According to r2SCAN+rVV10, an O atom (bonded to C and Si, and to Hf of the surface; one of 3 alike) of intact adsorbed Si(OEt)4 on bare monoclinic-phase HfO2 (-111) substrate (adsorbed at an areal density of 0.76/nm²) has a bonded O–C distance of 1.45 Å, a bonded O–Si distance of 1.75 Å, an O–Hf bond length to the surface of 2.27 Å and a vertical distance above the highest heavy atom of the adsorbate-free surface of 1.1 Å.